DFT results

Crystal & Space group & Case & Method & Remark & Formation energy [eV] \\
\hline
Hf5MnSb2 & C2/c & neutral Hf vacancy (15-fold site), 32-atom cell, from the pure elements & PBEsol & - & 2.7 \\
LaAu6 & C2/c & neutral La-on-Au antisite (site 2 of 3), 28-atom cell, Au-rich & r2SCAN & - & 2.4 \\
Al$_{6}$PAsSb$_{4}$ & P1, No. 1 & neutral aluminum antisite on the phosphorus site, 48-atom cell, from the pure elements & HSE06 & doubtful: it includes the strain energy of another functional's geometry & 3.4 \\
Ba$_{3}$Sc$_{2}$BiO$_{9}$ & P-3m1, No. 164 & neutral interstitial carbon, 30-atom cell, from the pure elements & r2SCAN & - & -2.5 \\
LaIr$_{3}$Pt$_{2}$ & P6/mmm, No. 191 & neutral iridium antisite on the platinum site, 36-atom cell, from the pure elements & PBEsol & - & 0.7 \\
Hf$_{2}$SnSe$_{5}$Te & Cm, No. 8 & neutral tin interstitial, 27-atom cell, from the pure elements & LDA & doubtful: it includes the strain energy of another functional's geometry & -0.6 \\
HfTa$_{3}$V$_{4}$C$_{8}$ & Pm, No. 6 & neutral hafnium antisite on the tantalum site (site 1 of 3), 32-atom cell, from the pure elements & PET-OMat-S (machine-learned potential) & - & -0.6 \\
ordered In$_{0.4}$Ga$_{0.6}$As$_{0.6}$Sb$_{0.4}$ & I-4m2, No. 119 & neutral gallium antisite on the indium site, 30-atom cell, from the pure elements & PET-MAD-S 1.6 (machine-learned potential) & - & 0.0 \\